Calculated properties

CH2CHOH on Ir(111) by RPBE//rev-vdW-DF2 (remark: the same calculation in rev-vdW-DF2 missed its lab check) -> adsorption energy (negative values indicate binding) -0.44 eV, energy of formation from CH4(g), H2O(g) and H2(g) 2.72 eV
the aqueous oxidation of the Ge-Ge bond of GeH2F-GeH3 (a cluster model of germanium) by H2O2, 3 further explicit waters, etchant at 1 mol/L, multistep oxidation by ωB97M-V/SMD//B3LYP-D4 (remark: this method missed its lab check) -> electronic energy of the pre-reaction complex with respect to the separated reactants -29.2 kJ mol⁻¹, E_el(TS1) − E_el(separated reactants) for Ge–O bond formation with 2 H transfers 16.1 kJ mol⁻¹, electronic energy of the intermediate adduct with respect to the isolated reactants 14.7 kJ mol⁻¹, electronic energy of the second transition state relative to the separated reactants (2 Ge-O bonds form, Ge-Ge breaks and O-O breaks) 82.0 kJ/mol, E_el(product complex) − E_el(separated reactants) -408.7 kJ mol⁻¹
amorphous gallium-zinc oxide (1:2 Ga:Zn), O atom (bonded to 1 Ga and 3 Zn; 3.58 Å from the defect) at interstitial H (charge +1; as a hydroxyl; nearest metals Ga at 2.4 Å, Zn at 2.4 Å, Zn at 2.4 Å, Zn at 2.7 Å and Zn at 2.9 Å) by DFT-r2SCAN (remark: not checked against measurements; a learned potential made the glass; includes a lasting rearrangement of the glass; without the cell's charged background, about 0.2 eV higher per unit of positive charge; with the core hole its sign may differ) -> initial-state ΔBE(O 1s) vs. the O mean in the defect-free film 0.21 eV, O 1s binding energy shift without final-state effects, relative to the same atom in the absence of the defect 0.35 eV
oxidation of the Si–Ge bond in Si(GeH3)(OH)2-GeH3 (a cluster model of SiGe) by aqueous H2O2 in the presence of F⁻, microsolvated by 3 additional waters, 1 M etchant with its components preassociated, oxidation via a stepwise route by LC-ωPBE-D3(BJ)/SMD//B3LYP-D4 (remark: this method missed its lab check; ωB97M-V's barriers for Ge and SiGe are far above those from measured etch rates) -> activation free energy at 25 °C (largest rise from the reactants or any earlier minimum) 91.1 kJ mol⁻¹, common logarithm of the transition-state theory (TST) rate per bond per second with 1 molar pre-associated etchant at 25 °C -3.2
gas-phase dissociative electron attachment e⁻ + GaCl2(dmp) → GaCl(dmp) + Cl⁻, dmp: 3-dimethylaminopropyl by r2SCAN-D4//ωB97X-D3(BJ) (remark: not checked against measurements) -> thermodynamic threshold energy at 0 K 1.03 eV
Ru(10-15)-adsorbed BH2N(C(CH3)(NCH3))(CH3) by rev-vdW-DF2 (remark: this method missed its lab check) -> adsorption energy (negative values indicate binding) -3.63 eV, E_form using BH3, NH3, CH4 and H2 gases as references -0.54 eV
gas-phase dissociative electron attachment e⁻ + LaCl3(SMe2) → LaCl3⁻ + Me2S by ωB97M-V//ωB97X-D3(BJ) (remark: not checked against measurements) -> thermodynamic threshold energy at 0 K -0.29 eV
low-density amorphous InGaZnO4 (4.75 g/cm³), Ga atom (neighbours O at 1.84, 1.87 and 1.87 Å; H at 1.62 Å; nearest metal Zn at 3.16 Å; 1.62 Å from the defect) at an O vacancy holding two H (charge 0; as two H on metals; the missing O was bonded to 2 In, 1 Ga and 1 Zn; nearest metals In at 2.0 Å, Ga at 2.3 Å, In at 2.5 Å, Zn at 2.5 Å and Zn at 3.4 Å) by DFT-r2SCAN (remark: not checked against measurements; a learned potential made the glass; with the core hole its sign may differ) -> initial-state ΔBE(Ga 1s) vs. the Ga mean in the defect-free film 0.29 eV, Ga 1s binding energy shift without final-state effects, relative to the same atom in the absence of the defect 0.08 eV
reaction Si2Cl6* → 2 SiCl3* on Si-terminated hexagonal MoSi2(10-11) by r2SCAN+rVV10//rev-vdW-DF2 (remark: the same calculation in rev-vdW-DF2 missed its lab check; a lower path, on which other bonds change too, may exist; only an estimate, as no saddle converged) -> forward activation barrier from the adsorbed reactant 1.56 eV, apparent activation energy relative to the gas-phase reactant 1.00 eV
tetragonal (P42/nmc) phase of HfO2 with cation-site Gd on 3.12% of cation sites and anion-site F on 1.56% of anion sites, unstressed, disorder represented by a single Hf31GdO63F quasirandom cell by r2SCAN+rVV10 (remark: this method missed its lab check; the cell is held, and may deform if free; functionals disagree widely) -> average clamped static dielectric constant 93.6, lowest principal low-frequency permittivity at constant strain, electronic plus ionic 17.6, ε_2^S (static, ε_1^S ≤ ε_2^S ≤ ε_3^S, principal values) 118.8, maximum principal value of the clamped static dielectric tensor (constant strain) 144.4
orthorhombic HfO2 (hafnium oxide) in Pca21, O vacancy complexed with the O vacancy, charge -1, spin 1/2, on the O site with 4 Hf at a mean 2.18 Å and the O site with 4 Hf at a mean 2.18 Å, about C1 symmetry, nucleus: O with 3 Hf at 2.02 to 2.16 Å, 3.59 Å from the atom with the most spin by r2SCAN on HSE06 geometries (remark: this charge is never the stable one; the electron may be partly the host's own) -> ¹⁷O NQCC 1.76 MHz, net spin within the atom's Voronoi cell 0.042 electrons
amorphous oxide with a metal composition of In:Ga:Zn = 1:1:2, O atom (bonded to 1 In, 1 Ga and 1 Zn; 3.25 Å from the defect) at an O vacancy (charge +2; the missing O was bonded to 1 In, 1 Ga and 2 Zn; nearest metals Zn at 2.4 Å, In at 2.5 Å, Zn at 2.7 Å, Zn at 2.9 Å and Ga at 3.0 Å) by LAK on r2SCAN geometries (remark: such values missed their lab check; a learned potential made the glass; includes a lasting rearrangement of the glass) -> electric quadrupole coupling constant C_Q of the O-17 nucleus 4.07 MHz
cubic ordered Ga0.25Al0.75P in P-43m, substitutional Mo on the Al site, alloy with an ordered atomic arrangement by r2SCAN with HSE06 band edges -> most positive stable charge 1 e, lowest stable charge state q -1 e
gas-phase silyl-transfer TS leading from the reactants VOCl3 and SiH4 to the products VO(SiH3)Cl2 and HCl, on the singlet potential energy surface by ωB97X-D3(BJ) -> d(V–Cl) of the breaking bond 2.45 Å, V-Cl Mayer bond order (breaking bond) 0.60, d(H–Si) of the breaking bond 1.94 Å, H-Si Mayer bond order (breaking bond) 0.17, distance between the V and Si atoms of the bond being made 2.63 Å, V–Si Mayer bond order (forming bond) 0.73
second transition state for Si–O bond cleavage in Si(OSiH3)(OH)2-OSiH3 (SiO2 cluster model) by NH3 in aqueous solution, 3 further explicit waters, etchant at 1 mol/L, associative path; at this point: Si-O forms by ωB97M-V/SMD//B3LYP-D4 -> Wiberg bond index of the Si–O bond to the leaving group 0.60, charge of the central Si in Knizia's intrinsic atomic orbital scheme 1.82 e, IAO charge q(O) of the leaving atom -1.03 e, WBI of the forming Si–O bond 0.16
Mo(CO)3* fragmentation step giving Mo(CO)2* + CO* on an Mo(111) slab by harmonic transition-state theory on r2SCAN+rVV10//rev-vdW-DF2 (remark: the same calculation in rev-vdW-DF2 missed its lab check on barriers) -> log10 of the forward rate constant in s⁻¹ at 200 °C 11.6, log10 of the forward rate constant in s⁻¹ at 300 °C 11.5, log10 of the forward rate constant in s⁻¹ at 400 °C 11.4, 300 °C reverse rate constant per site at unit coverages, log10(k/s⁻¹) 11.6